Compound & Case & Functional & Remark & Result \\
\hline
alpha-cristobalite SiO$_{2}$ (101) surface, single silanol coverage 4.9 /nm² & reaction O-SiH(NMe2)2* + N2O → O-Si(NMe2)2(OH)* + N2 (oxidant's insertion; following O-H* + SiH(NMe2)3 → O-SiH(NMe2)2* + HNMe2; the grafted Si is bonded to one O of the surface), periodic surface cell, 1.63 nm² & ωB97M-V//r2SCAN+rVV10 with a CCSD(T) cluster correction & not checked against measurements & activation barrier (from the adsorbed state) 2.29 eV; transition-state energy (relative to the separated reactants) 1.94 eV; reverse barrier (from the adsorbed products) 6.73 eV; overall barrier (largest rise from any state to a later one, desorption included) 2.29 eV \\
gas-phase dissociation AlMe2(dmp) → AlMe(dmp) + CH3 & dmp: 3-dimethylaminopropyl & ωB97M-V//ωB97X-D3(BJ) & not checked against measurements & bond dissociation energy at 0 K 3.81 eV \\